{"formula": "gallium mononitride", "case": "V_Ga–B_Ga center", "xc": "DFT-r2SCAN", "remark": "B_Ga–v_Ga can rearrange into a lower defect", "E(d = 4.5 Å) − E(nearest pair) for q = -3 (lowest found) [eV]": 0.33}